DFT results

| Crystal | Theory | Remark | Result |
|---|---|---|---|
| Fm-3m Ag(111) on Fddd Ag2SO4(001) | r2SCAN+rVV10 | this method failed a lab check: work of separation | interfacial work of separation 1.14 J m⁻² |
| monolayer PtTe2 stacked on monolayer GaGeTe | r2SCAN+rVV10 with HSE06 band edges | this method failed a lab check: barrier for holes | hole barrier from the bottom layer into the top layer -0.833 eV |